Compound & Symmetry & System & Functional & Remark & (2+/+) thermodynamic transition level below the conduction band edge [eV] \\
\hline
3R-MoS2 & R3m & interstitial Fe & DD-RSH-CAM & a lower state may be missing; may be too deep; less sure for a partly filled d or f shell; a less sure level; this method missed its lab check & 0.47 \\